formula; system; theory; remark; average bond length of 2-fold coordinated O at the positive polar surface [angstrom]; mean Bader charge of 2-coordinate oxygen at the positively polarised face [e]; average bond length of 4-fold coordinated O at the positive polar surface [angstrom]; mean Bader charge of 4-coordinate oxygen at the positively polarised face [e]
slab model of the orthorhombic Pca21 HfO₂ (001) surface (free-standing, 6 cation layers); substitutional N (positive side) and F (negative side) on O sites, 1 of each per 26 Å², polar c-axis; r2SCAN+rVV10; not checked against measurements; 1.97; -1.25; 2.20; -1.37